r²SCAN ΔSCF on r²SCAN+rVV10 geometries predicts that an O atom (bonded to Mo, and to 3 Co of the surface) of intact adsorbed MoOCl4 on pristine Co(0001) (coverage = 1.19/nm2) (remark: not checked against measurements; at best metastable, as a reacted form is lower) has a ΔBE(O 1s) vs. O bonded to Mo in MoOCl₄(g) (adsorbate-free surface work function Φ added) of -3.67 eV, an O 1s BE shift, initial-state part (adsorbate-free surface WF added, reference: O bonded to Mo in gas-phase MoOCl₄) of -1.07 eV and an electronic relaxation part of the work-function-corrected oxygen 1s XPS shift vs. O attached to Mo in MoOCl₄ vapour (Φ of the adsorbate-free surface added) of -2.60 eV.
rev-vdW-DF2 predicts that SiH3 adsorbed on Si-terminated PtSi(011) (axes b < a < c) precovered with 3.8 CH3 per nm² (1.58 nm² cell) (remark: this method missed its lab check on clean surfaces) has a formation energy ΔEf with respect to gaseous SiH₄ and H₂ of -0.87 eV and a ΔΔE_ads vs. clean surface (positive = weaker binding) of 0.03 eV.
r2SCAN meta-GGA gives an O atom (bonded to 2 In and 2 Zn; 2.87 Å from the defect) at an O vacancy holding one H (charge -1; as H on metal; the missing O was bonded to 3 In; nearest metals In at 1.9 Å, In at 2.0 Å, In at 2.7 Å, Zn at 3.0 Å and Zn at 3.1 Å) in amorphous In-Zn-O with In:Zn = 2:1 (remark: such values missed their lab check; a learned potential made the glass; it may ionize in a larger cell; metals trap two of the electrons, and in HSE06 such forms are almost never as stable as charge +1) a ¹⁷O QCC (C_Q) of 3.23 MHz and an EFG tensor asymmetry of 0.58.
HSE06 on r²SCAN geometries gives a Ga atom (bonded to 4 O; 3.54 Å from the defect) at an O vacancy with one H 3.4 Å away (charge +1; as H on metal; the missing O was bonded to 2 Ga and 1 Zn; the metals nearest to the vacant site are Ga at 1.7 Å, Ga at 2.0 Å, Zn at 2.1 Å, Ga at 3.3 Å and Zn at 3.4 Å) in amorphous Ga-Zn-O with Ga:Zn = 2:1 (remark: such values missed their lab check; a learned potential made the glass) a ⁷¹Ga C_Q of -21.8 MHz.
HSE06-D3(BJ)//r²SCAN+rVV10 gives the ligand transfer F* + SiHCl(CH3)2 → H* + SiFCl(CH3)2, which hands H to a top Si atom (originally bonded to 3 O and 1 F) on amorphous SiO2 with 4.1 F per nm² (1.45 nm² cell) (remark: r2SCAN+rVV10 missed its lab check on barriers; one patch of a glass that a learned potential made; the surface is metastable, as it has a lower form) a reaction barrier with respect to the adsorbed reactant of 1.88 eV, a transition-state energy relative to the separated reactants of 1.33 eV, an Ea,rev (from the adsorbed products) of 1.78 eV and an overall activation energy with desorption included, taken as the largest climb from any state to a later one of 1.88 eV.
r2SCAN meta-GGA predicts that the C-Ca pair (CO–CaZr) in baddeleyite (zirconia) (charge +4, at a 3-fold site of O, C1 symmetry, local vibrational mode: the 2nd highest of 4) has a mode kinetic energy fraction on the defect C of 0.72, a KE(O)/KE(mode) for O at 1.29 Å from defect C (higher ratio of 2 such atoms) of 0.16 and a mode kinetic energy fraction on O at 1.29 Å from the defect C atom (lower value of 2 such neighbors) of 0.10.
ωB97X-D3(BJ) gives the gas-phase protolysis Ru(Me-amd)2(CO)2 + HN(CH3)2 → Ru(N(CH3)2)(Me-amd)(CO)2 + HMe-amd (HMe-amd: N,N'-dimethylacetamidine, Me-amd: N,N'-dimethylacetamidinate) a distance between the Ru and N atoms of the reacting bond in the first reactant of 2.09 angstrom, a Mayer bond order in reactant 1 of the Ru–N bond involved in the reaction of 1.02, a first reactant's Hirshfeld charge on ruthenium of 0.42 e, a r(H-N) for the reacting bond of reactant 2 of 1.01 angstrom and a MBO(H–N) for the reacting bond in the second reactant of 0.98.
DFT (PBEsol) predicts that Au_2 cluster on the clean RuAl(110) surface (lowest total energy among the structures sampled, no cluster-surface reaction) (remark: the same calculation in r2SCAN+rVV10 missed its lab check) has an island binding energy per atom with respect to well-separated adatoms (> 0 if bound) of 0.11 eV, an energy to remove one atom from the cluster as an isolated adatom of 0.21 eV, a ΔE per atom relative to bulk metal of 0.01 eV and a mean adsorption energy per atom relative to free atoms (positive = exothermic) of 3.73 eV.
HSE06 on r²SCAN+rVV10 geometries gives Gd,F-codoped polar orthorhombic ZrO₂ (Pca2₁) with Gd on 12.5% of cation sites and F on 6.25% of anion sites (stress-free, one Zr₂₈Gd₄O₆₀F₄ SQS, homogeneous ferroelectric reversal, oxygen shifting across the cation planes via the Pbcm phase) (remark: 4f levels left out) a calculated energy gap (at the transition state) of 5.38 eV.
RPBE//r²SCAN+rVV10 gives the reaction SiH2Cl* → SiHCl* + H* (decomposition of an adsorbed fragment; the group's H moves to a surface Ge atom that is three or more bonds from its site, and its Si atom bonds to a surface Ge atom that is two bonds from its site) at the two atoms of one dimer (Ge-SiH2Cl and Ge-Cl) on otherwise adsorbate-free Ge(001)-(2×1) (cell cross-section 2.56 nm² parallel to the surface) (remark: r2SCAN+rVV10 missed its lab check on barriers; a higher saddle may lie on the way; a state with two lone dangling bonds may have a lower, spin-polarized form; other bonds change too; the reference surface relaxed to a lower form) a forward reaction barrier, Ea,fwd of 1.28 eV and a backward reaction barrier of 0.65 eV.
HSE06 hybrid DFT gives wz-ZnO alloyed with S at an anion fraction of 8.33% (unstrained Zn₄₈O₄₄S₄ supercell) (remark: this method missed its lab check) a calculated energy gap (counting any defect levels) of 2.47 eV.
HSE06 ΔSCF predicts that an O atom (bonded to 1 B at 1.36 Å and 1 Si at 1.67 Å with an angle of 136°; bonded to the added B; 0.3 Å into the Si from the Si/SiO2 interface at the channel's upper face) at a Si dangling bond (backed by two Si and one O) with B in place of the Si (charge 0; 1.0 Å into the Si from the Si/SiO2 interface at the channel's upper face) in a stack of HfO₂/SiO₂ (IL)/Si(001) (remark: atoms' shifts narrowly missed their lab check; one small model of the interface) has an EB(O 1s, with defect) − EB(O 1s, same atom without defect) of 0.41 eV.
r2SCAN meta-GGA predicts that an O vacancy near the SiO₂/Si₀.₅Ge₀.₅(001) interface, Si₀.₅Ge₀.₅ coherently strained to Si (2.0 Å into the amorphous SiO2 from interface 1, total charge +1, reaction: among the atoms of Si-H-Si, a step that breaks Si-H and forms Si-Si and O-H) (remark: one path at one site in one model; a more direct path may be much lower; the products have a lower arrangement; not checked against measurements) has an activation energy for the reverse reaction, Ea,r of 1.62 eV.
DD-RSH-CAM gives Ce on Mo's site in 3R-MoS2 (R3m) (remark: not checked against measurements) a ZPL of the conduction-band-to-defect transition (initial charge state -1) of 1.00 eV, a dFC (electron capture, initial charge state -1) of 0.03 eV, a luminescence band maximum for radiative capture of an electron by the defect with charge -1 of 0.97 eV and a PL band width W(300 K) for electron capture by the -1 state of 0.09 eV.
binary-encounter-Bethe (BEB) theory on G0W0 levels//ωB97X-D3(BJ) gives gaseous MoCl2 (name: molybdenum dichloride) (remark: not checked against measurements) a σ_max (total electron-impact ionization) of 12.7 Å² and a peak position of the electron-impact ionization cross section of 66 eV.
LAK on r²SCAN geometries predicts that ZnSe (F-43m) with P on 6.25% of the Se sites (1.4×10²¹ cm⁻³) (periodic array of neutral dopants, at the undoped r2SCAN lattice, no spin-orbit coupling) (remark: not checked against measurements) has an Ev(doped) − Ev(undoped) for the lowest sublevel of the split edge of -0.541 eV, a share of the valence-band-edge spectral weight in the lowest split level of 10 %, a change in energy with doping of the next-to-lowest level arising from valence band edge splitting of 0.206 eV and a spectral weight of the second-lowest sublevel of the split valence band edge of 89 %.
rev-vdW-DF2 predicts that an adatom of phosphorus on the (101̄1)-oriented ruthenium surface (1.5 P atoms per nm², energetically preferred site) has a Δr_max (host atoms) of 0.08 angstrom and an energy cost of distorting the host lattice of 0.14 eV.
r²SCAN+rVV10 predicts that a loss peak (mostly the symmetric stretch of H bonded to Mo and Si) in the infrared difference spectrum (after less before, reacting groups only, field normal to the surface, 20 cm-1 line width) of the step SiH2* → SiH* + H* (earlier: SiH4 dissociates at its bond to H, then the fragment gives H to the face) on bare Mo(110) surface (cell covering 1.1 square nanometres) (remark: not checked against measurements; the product may have lower forms) has an IR band strength lost per cell, taken as that of one line with the same peak amplitude of 8.9 km/mol.
optB88-vdW//rev-vdW-DF2 predicts that the reaction Ti(CH3)Cl3* → TiCl3* + CH3* on Si-terminated C54-TiSi2(111) precovered with 5.9 I per nm² (1.36 nm² cell) (remark: the same calculation in rev-vdW-DF2 missed its lab check on clean surfaces' barriers; the layer has a lower arrangement that the search missed; only an estimate, as no saddle converged; it binds differently on the clean surface) has an ETS(covered) − ETS(clean), both relative to the gas phase of 0.82 eV.
ωB97M(2) with measured sublimation enthalpies gives the reaction Ni(CH2CHCH2)2(g) + 12 O3(g) → Ni(s) + 6 CO2(g) + 5 H2(g) + 12 O2(g) (remark: the same calculation in ωB97M-V missed its lab check) a reaction enthalpy at 298 K of -47.13 eV.
HSE06 on r²SCAN geometries predicts that an O atom (bonded to 1 In and 2 Zn; 2.71 Å from the defect) at an O vacancy (charge +2; the missing O was bonded to 2 In and 2 Zn; nearest metals In at 2.4 Å, In at 2.5 Å, Zn at 2.5 Å, Zn at 2.9 Å and Zn at 2.9 Å) in amorphous In-Zn oxide (In:Zn = 1:3) (remark: such values missed their lab check; a learned potential made the glass) has a ¹⁷O QCC (C_Q) of 5.29 MHz.
DD-PBE0 on HSE06 geometries predicts that Mg on Hf's site next to Ti on Hf's site in HfO2 (Pca21) (charge -1, spin 1/2, about C1 symmetry, nucleus: O with 2 Hf at 2.00 to 2.08 Å and 1 Mg at 2.14 Å, 2.66 Å from the atom with the most spin) (remark: this charge is never the stable one; the electron may be partly the host's own) has an isotropic ¹⁷O hyperfine constant A_iso of -6.99 MHz, a ¹⁷O anisotropic HFCC A_aniso (A∥ = A_iso + 2A_aniso) of -7.84 MHz, a quadrupolar coupling constant χ of oxygen-17 of -1.14 MHz and a net unpaired spin inside the atomic Voronoi polyhedron of 0.044 electrons.
r2SCAN meta-GGA predicts that an O atom (bonded to 2 In and 1 Ga; to 3 In and 1 Ga without the defect; 2.84 Å from the defect) at an O vacancy with one H 3.7 Å away (charge -1; as H on metal; the missing O was bonded to 2 In and 1 Ga; the metals nearest to the vacant site are In at 2.0 Å, In at 2.0 Å, In at 3.4 Å, In at 3.4 Å and In at 3.5 Å) in amorphous In-Ga-O with In:Ga = 3:1 (remark: not checked against measurements; a learned potential made the glass; metals trap two of the electrons, and in HSE06 such forms are almost never as stable as charge +1; without the cell's charged background, about 0.2 eV higher per unit of positive charge; with the core hole its sign may differ) has an initial-state oxygen 1s core-electron binding energy minus its mean value in the film without defects of -0.18 eV and an initial-state O 1s core-level binding energy shift relative to the same atom in the defect-free structure of -0.14 eV.
r²SCAN+rVV10 on rescaled PBEsol geometries predicts that the ledge along [11̄0] on the (110)-oriented surface of molybdenum disilicide (C11b-type, (3 3 2̄) vicinal surface, terrace width 11.7 Å, unreconstructed one-layer-high step, edge termination most stable in PBEsol at mid-range μ, lowest-coordinated Si with CN = 5, non-stoichiometric with +1 Si per period beyond bulk and terrace content) (remark: such dipoles came out smaller than the few measured ones) has a step dipole per period along the edge (positive values lower the work function) of -0.188 D.